Task: estimate the r²SCAN result for Ca2Rh2B (No. 15).
Answer: volume-normalised absorption cross-section of a small spherical particle in water over 400–700 nm 20 μm²/μm³ and volume-normalised absorption cross-section of a small spherical particle in water over 700–1350 nm 5.6 μm²/μm³